DFT results

At the PET-OMAD-S+D3(BJ) (machine-learned potential) level, orthorhombic Cl in Cmce (remark: doubtful: it relaxed to a cell whose proportions differ from the given one's by over 8%) shows an energy relative to the I-43m structure of -134.9 meV/atom.